Simulation summary

Q: What does HSE06 give for $\mathrm{Re_{Si}}$ in α-quartz SiO$_2$?
A: The zero phonon line (electron capture at charge +1) is 3.96 eV, the relaxation energy (electron capture at charge +1) is 1.36 eV, the mean phonon energy (electron capture at charge +1) is 93 meV, the classical barrier to nonradiative capture (electron capture at charge +1) is 1.23 eV, the emission peak if radiative (electron capture at charge +1) is 2.59 eV and the emission width at 300 K (electron capture at charge +1) is 0.86 eV.

Q: What does PBEsol give for interstitial O ($\mathrm{O_{i}}$) diffusion in face-centered cubic Rh (path: the lowest for long-range travel)?
A: The migration barrier is 1.49 eV.